First-principles data

Q: What does hybrid DFT (HSE06) give for Al16Y6Gd6Si3O48 in R3?
A: The calculated E_g is 5.38 eV.

Q: What does DFT (r2SCAN) give for RhNbSi in Pnma?
A: The theoretical density is 8.47 g/cm3, the E_hull (compound itself excluded from the hull) is -151 meV atom⁻¹, the E_coh is 6.43 eV/atom and the DOS at E_F is 0.19 per eV per atom.